Within RPBE-D3//r2SCAN+rVV10, EtOH adsorbed on β-Si3N4(0001) with 6.0 Si-H and 6.0 NH per nm² (coverage 0.67 per nm², intact) (remark: not checked against measurements) is found to have a ΔE_ads (negative means binding) of -0.51 eV.